First-principles data

At the HSE level, ordered Sn$_{0.25}$Ge$_{0.75}$O$_{2}$ (010) [Immm] (outermost layer 2 O, subsurface SnGe$_{3}$O$_{4}$, from the bulk band edges) shows an E$_{vac}$ − E$_{VBM}$ of 9.3 eV. According to r2SCAN+rVV10, a neutral Se vacancy in Zn2TeSe [P-4m2] (Se-rich) has a formation energy without structural relaxation of 4.59 eV and a net magnetic moment change Δμ of 0.0 μB. At the r2SCAN with HSE06 band edges level, interstitial Cu in open-framework Si (Si24) [Cmcm] (in the growth that favours it most) shows a midgap formation energy of 1.10 eV. According to PBE0, a Mg-on-Al substitution neighboring an O vacancy (MgAl–VO) in alpha-Al$_{2}$O$_{3}$ [R-3c] has a (+/0) level relative to the valence band maximum of 4.30 eV and a (0/−) level relative to the valence band maximum of 5.03 eV. At the DD-RSH-CAM level, O vacancy in β-Sr2SiO4 [P21/c] (site 4e at 0.15 0.68 0.64) (remark: further charges may be stable) shows a (2+/0) level relative to the valence band maximum of 5.01 eV and a (2+/0) level's depth below the conduction band minimum of 3.27 eV. According to r2SCAN with HSE06 band edges, an In antisite on the La site (InLa) in BaLa$_{2}$In$_{2}$O$_{7}$ [P4$_{2}$/mnm] (growth conditions giving the lowest defect formation energy) has a midgap formation energy of 0.93 eV. At the r²SCAN level, ScFe$_{2}$Si$_{2}$ (110) [Pbcm] (outermost layer Si, subsurface Fe, from the bulk band edges) shows an E$_{vac}$ − E$_{VBM}$ of 3.8 eV. According to r²SCAN, a random substitutional alloy of (Ta$_{x}$Ti$_{1-x}$)$_{2}$AlC (x = 0.25) [P6$_{3}$/mmc] has a ΔE$_{f}$ of -0.8 eV/atom. At the r²SCAN level, a La-on-Zr substitution neighboring a N-on-O substitution (LaZr–NO) in monoclinic ZrO$_{2}$ (remark: the host may rearrange around La_Zr–N_O(+6); La_Zr–N_O(+6) may not be converged; the host may rearrange around La_Zr–N_O(+5); La_Zr–N_O(+5) may not be converged) shows a (6+/5+) level relative to the valence band maximum of -0.42 eV. According to r²SCAN, a neutral N vacancy (VN) in Sc$_{2}$ZrN$_{3}$ [P-3m1] (N-rich growth, Wyckoff site 1b at x = 0, y = 0, z = 0.5) has an energy of formation of 4.2 eV. According to r2SCAN with HSE06 band edges, a K antisite on the Mg site (KMg) in KMgP$_{3}$O$_{9}$ [P-6c2] (remark: further charges may be stable) has a PL FWHM (300 K, electron capture, initial charge 0) of 0.85 eV. According to HSE, the (001) surface of Sr2YSbO6 [P21/c] (ending in 2 O over YSb, from the bulk band edges) has an E$_{vac}$ − E$_{VBM}$ of 6.5 eV.